When HfTiSn2O8 (P3m1) (+1.5% uniaxial strain along [0001], other dimensions held) is calculated with GGA-PBE, the avg. NN distance r_NN is 1.892 angstrom, the shortest Hf–neighbor distance in the first coordination shell is 1.930 angstrom and the longest Hf–neighbour distance in the first coordination sphere is 1.959 angstrom.